r2SCAN meta-GGA gives an O atom (bonded to 2 In and 1 Zn; 3.02 Å from the defect) at interstitial H (charge +1; as a hydroxyl; nearest metals Ga at 2.5 Å, Ga at 2.6 Å, In at 2.6 Å, In at 2.7 Å and In at 2.7 Å) in amorphous InGaZnO$_{4}$ cooled from the melt at 3 K/ps (remark: such values missed their lab check; a learned potential made the glass) a quadrupole coupling C_Q of ¹⁷O of 4.38 MHz and a field-gradient asymmetry η of 0.45.